According to RPBE on rescaled r2SCAN geometries, W in No. 229 (remark: not checked against measurements) has a ballistic conductance per cross-sectional area of the bulk crystal for [110] transport at 300 K of 0.819 ×10¹⁵ S/m². According to PBE0-D3(BJ)/SMD//B3LYP-D4 with 12 explicit outer waters, the aqueous equilibrium [Cr(H2PO4)(H2O)5]²⁺ ⇌ [Cr(HPO4)(H2O)5]⁺ + H⁺ (ligand, in any protonation state: phosphate) (remark: the same calculation in ωB97M-V/SMD missed its lab check; the method's mean absolute error on like measurements is 2.2 log units) has a negative base-10 logarithm of the acid dissociation constant at 25 °C of -2.9. At the (RPA+rSE)@PBEsol//r2SCAN+rVV10 level, the reaction 1/2 F2(g) → F(surface) on initially bare Si0.5Ge0.5(100), with buckled dimers (p(2×2)), after adsorbing 16.3 F per nm² (surface unit cell of 1.23 nm²) (remark: r2SCAN+rVV10 missed its lab check on metals; a rebuilt layer, which a real surface needn't reach; one random arrangement of the alloy) shows an integral reaction energy at this coverage, averaged from zero coverage of -4.29 eV. At the RPBE//r2SCAN+rVV10 level, the removal of one surface atom as SiF4(g) on Si(110), H-capped at every top Si atom, with F in place of 7.2 H per nm² (surface unit cell of 1.25 nm²) (remark: not checked against measurements; an upper bound) shows an energy required for removal at the least strongly held site found, any ligands being taken from the surface of 2.05 eV. At the HSE06 on r2SCAN+rVV10 geometries level, a free-standing (010) film of 4 cation layers cut from antipolar orthorhombic (Pbca) HfO2 (indexed on a 10.0 × 5.2 × 5.0 Å cell, bare) (remark: this method missed its lab check; it may have no barrier to the lower form; only metastable; the k-mesh can miss a band edge) shows an ionisation potential from the bulk valence band maximum averaged over the two faces of 10.03 eV. At the rev-vdW-DF2 level, the dissociation of adsorbed CH$_{3}$CH$_{2}$OH into adsorbed CH$_{3}$CHOH and H on Mo(110) (remark: this method missed its lab check) shows an E$_{a}$ from the adsorbed reactant of 0.66 eV and an E$_{a}$,app (from the gas-phase reactant) of -0.27 eV. According to HSE06 (partly with r2SCAN force constants) + T-matrix and Boltzmann transport, a Bi atom occupying a Ga lattice site ($\mathrm{Bi_{Ga}}$) in GaN (gallium nitride) (isotropic average, with 1e20 neutral defects per cm³) (remark: the same calculation in r2SCAN missed its lab check) has a phonon thermal conductivity at 200 K of 99.8 W/(m·K), a phonon thermal conductivity at 400 K of 65.5 W/(m·K) and a phonon thermal conductivity at 600 K of 50.2 W/(m·K). At the rev-vdW-DF2 level, Ni(CH2CHCH)Cp adsorbed on Ni(111) shows a shortest Ni-Ni bond length at the adsorbate/surface interface of 2.36 Å, a nearest-neighbour C_ads–Ni_surf distance of 1.99 Å, a maximum Ni-C bond length within the adsorbate of 2.15 Å and a longest carbon-carbon bond length in the adsorbate of 1.46 Å.